Calculated properties

When gaseous [Zn(SiH3)2]2 is calculated with PBE0-D3(BJ), the shortest centre–ligand Zn–Si bond length is 2.364 angstrom, the maximum centre–ligand Zn–Si bond distance is 2.990 angstrom, the IAO atomic charge at the Zn center is 0.99 e, the atoms-in-molecules (AIM) charge of the central Zn atom is 0.28 e and the interatomic distance between the two central atoms is 2.717 angstrom.